Simulation summary

Formula  Space group  Case  Functional  Remark  Result
tetragonal YCoFeSiGe  P-4m2  superlattice with 1/1 periodicity  HSE06  doubtful: it includes the strain energy of another functional's geometry  formation energy -0.36 eV/atom
Mo3W3Ge2  R32  1 + 1 superlattice  r²SCAN-L  -  calculated band gap 0.00 eV
Nb2Co2Ga  P4/mbm  -  r²SCAN  -  density of states within about 0.4 eV of the Fermi level 0.593 states/eV per atom
hexagonal vanadium nickel germanide (VNiGe)  P-6m2  -  LDA  -  volume 12.1 Å³/atom
CrTi2HfN4  Cm  -  PBEsol  -  lattice constant a 9.800 Å; lattice constant b 3.032 Å; lattice constant c 5.260 Å; density 8.246 g/cm³; mean distance to the nearest neighbour 2.042 Å; β of the conventional cell 99.94 °
CaMgSbI  -  freestanding sheet, 180°-twisted bilayer, I-on-Ca stacking  HSE06+D3  -  lattice constant a 4.607 Å; mean distance to the nearest neighbour 2.988 Å; height between the outermost atoms 25.48 Å; spacing of the two layers' centres 14.48 Å
Co4Ni  Immm  -  MVS  -  density of states within about 0.4 eV of the Fermi level 0.982 states/eV per atom; spin polarisation near the Fermi level -74.66 %; largest spin moment on one atom 1.870 μB
hexagonal TiZnGa intermetallic  P63/mmc  -  HSE06  -  formation energy -0.35 eV/atom